Relaxed structures from a DFT study of a Ge dangling bond (backed by two Si and one Ge) near the interface of SiO2 on relaxed Si0.25Ge0.75(001)

They can include metastable forms and reference structures, such as a clean host or a free molecule. Learned potentials proposed many of the starting structures, and made any amorphous part.

A reaction's end (Ge70H5O72Si66, charge -1), relaxed in HSE06:
213
Lattice="11.2212 0 0 0 11.2212 0 0.0683 0.5976 30.4881" pbc="T T T"
O 10.567 5.568 0.113
O 11.141 0.317 0.363
O 3.585 11.119 0.448
Ge 6.678 1.173 0.498
Ge 1.671 7.419 0.492
O 5.379 9.296 0.455
Si 4.801 4.83 0.727
Si 6.685 6.383 0.742
Si 0.976 1.486 0.805
Si 10.09 10.372 0.832
Si 9.633 4.498 0.902
Si 5.883 8.376 1.719
Si 2.766 0.38 1.817
Ge 5.674 2.937 1.928
Ge 2.91 5.818 1.882
Ge 8.346 0.189 2.031
Ge 0.105 8.646 1.968
Ge 11.06 3.04 2.108
Ge 8.315 5.755 2.338
Ge 4.173 1.61 3.33
Ge 1.46 4.41 3.339
Ge 4.301 7.274 3.288
Ge 7.049 9.823 3.325
Ge 1.586 10.034 3.317
Ge 9.866 7.28 3.431
Ge 9.712 1.601 3.517
Ge 7.011 4.191 3.593
Ge 0.039 0.142 4.747
Si 2.918 8.632 4.748
Ge 5.588 11.312 4.688
Si 2.83 3.011 4.761
Ge 0.033 5.789 4.783
Ge 5.57 5.752 4.791
Si 8.478 8.619 4.83
Si 8.44 2.943 4.992
Ge 1.437 1.601 6.137
Ge 1.476 7.232 6.127
Ge 7.063 7.173 6.147
Ge 6.996 1.492 6.193
Si 4.176 4.371 6.175
Si 9.86 4.386 6.205
Si 4.231 9.981 6.159
Si 9.857 9.987 6.172
Ge 2.846 0.164 7.549
Ge 5.633 8.6 7.542
Ge 0.028 2.99 7.572
Ge 5.589 2.968 7.555
Ge 2.821 5.779 7.567
Ge 8.46 5.77 7.582
Ge 0.027 8.603 7.563
Ge 8.464 11.35 7.585
Ge 4.202 1.587 9.016
Ge 9.84 1.584 8.998
Ge 7.05 4.341 8.989
Ge 1.437 4.368 9.009
Ge 4.223 7.205 8.98
Ge 9.831 7.204 9.011
Ge 1.451 9.982 9.004
Ge 7.052 9.957 9.003
Si 2.841 3.003 10.404
Si 8.469 2.979 10.387
Ge 11.213 5.746 10.409
Ge 5.609 5.761 10.382
Si 2.854 8.594 10.393
Si 8.432 8.594 10.399
Ge 0.024 11.386 10.421
Ge 5.637 11.385 10.406
Si 9.803 9.97 11.741
Ge 1.458 1.623 11.808
Ge 7.08 1.607 11.791
Si 9.818 4.336 11.785
Si 4.209 4.376 11.769
Ge 1.452 7.165 11.761
Ge 7.03 7.186 11.778
Si 4.234 9.97 11.757
Ge 11.169 8.544 13.087
Ge 11.239 3.02 13.231
Ge 5.66 3.07 13.159
Ge 2.816 5.716 13.207
Ge 8.421 5.729 13.156
Ge 5.581 8.581 13.191
Ge 2.905 11.394 13.156
Ge 8.489 11.382 13.185
Ge 1.382 9.963 14.414
Ge 4.335 1.627 14.577
Ge 9.844 7.085 14.569
Ge 4.131 7.194 14.636
Ge 7.08 9.938 14.575
Ge 9.81 1.636 14.651
Ge 1.414 4.386 14.749
Ge 7.021 4.44 14.698
Si 8.504 8.537 15.914
Si 2.643 8.598 15.917
Ge 0.071 11.367 15.93
Si 2.862 2.894 16.03
Ge 5.76 11.396 15.994
Si 8.512 3.11 16.061
Ge 5.581 5.917 16.116
Ge 11.145 5.759 16.207
Ge 3.757 10.389 17.002
Si 2.026 0.884 17.101
Si 10.314 9.518 17.081
Si 0.804 7.812 17.234
Si 7.244 1.594 17.314
Si 4.28 4.298 17.354
Si 7.09 7.358 17.413
Ge 10.201 3.904 17.655
O 8.395 0.9 18.292
O 7.789 6.247 18.344
Si 5.548 2.663 18.516
O 3.361 5.109 18.492
O 6.504 8.509 18.451
H 3.962 10.024 18.472
O 9.9 9.958 18.619
O 1.86 0.827 18.764
O 4.377 1.575 18.918
O 0.988 7.727 18.893
Si 8.939 5.402 19.127
Si 9.007 11.079 19.357
O 0.963 5.248 19.635
Si 2.952 1.593 19.678
Si 2.44 4.646 19.738
O 2.351 3.065 19.816
O 9.951 6.541 19.762
O 6.132 3.175 19.939
Si 0.318 6.696 19.947
Si 6.665 9.138 19.93
O 7.722 10.35 20.027
O 8.15 4.778 20.438
O 9.957 0.597 20.467
O 5.222 9.682 20.466
H 10.928 3.163 20.931
Si 6.72 4.263 20.953
O 7.146 8.004 20.999
O 5.622 5.45 21.065
O 3.201 1.009 21.151
O 3.03 5.119 21.156
O 3.98 7.519 21.28
O 0.653 7.14 21.469
H 10.906 3.398 21.637
Si 4.252 5.985 21.703
Si 4.433 9.005 21.713
Si 10.573 11.466 21.928
O 3.146 9.85 22.177
O 10.108 9.944 22.174
O 0.963 11.48 22.164
Si 2.571 11.364 22.341
O 6.872 3.506 22.369
Si 6.94 8.014 22.601
O 5.546 8.811 22.905
O 9.909 1.209 23.039
Si 0.5 6.889 23.046
O 6.905 6.51 23.173
O 4.226 5.842 23.317
O 11.029 5.469 23.387
O 8.149 8.715 23.358
Si 9.679 9.138 23.486
O 10.734 7.965 23.713
O 3.105 0.663 23.784
O 1.921 6.992 23.798
Si 6.58 3.061 23.88
O 5.214 2.222 24.038
Si 9.338 1.946 24.349
O 7.732 2.032 24.344
O 9.901 3.435 24.376
Si 3.207 6.311 24.479
Si 10.143 4.985 24.645
Si 7.17 5.924 24.655
Si 4.094 1.387 24.843
O 6.552 4.426 24.775
O 8.768 5.809 24.835
O 9.69 10.042 24.789
O 2.806 5.02 25.348
O 3.928 7.392 25.437
O 9.791 1.2 25.715
O 3.216 2.45 25.674
O 6.525 6.981 25.716
O 4.754 11.583 25.932
O 10.968 5.162 26.016
Si 10.225 10.896 26
O 0.617 10.781 26.115
Si 3.228 3.881 26.397
Si 5.187 7.595 26.43
O 5.221 9.163 26.856
O 4.653 4.199 27.081
Si 4.512 10.589 27.202
O 9.586 10.288 27.358
O 2.906 10.438 27.368
Si 1.426 11.029 27.498
O 2.187 3.838 27.606
Si 10.728 5.083 27.599
O 1.328 1.38 27.805
O 5.001 6.722 27.782
O 9.228 5.585 27.96
O 10.944 3.56 28.147
Si 5.235 5.178 28.219
O 6.796 4.774 28.344
O 0.579 6.092 28.287
Si 1.179 2.868 28.381
O 5.039 11.165 28.644
Si 10.307 9.752 28.699
O 0.643 10.23 28.668
O 10.35 8.157 28.874
Si 8.068 5.441 29.073
Si 0.178 7.08 29.51
H 7.43 2.321 29.737
O 4.52 4.992 29.655
O 7.533 6.837 29.745
O 1.562 2.837 29.941
O 9.505 10.391 29.937
O 8.664 4.484 30.256
Si 5.103 11.336 30.282
H 2.742 9.032 30.433
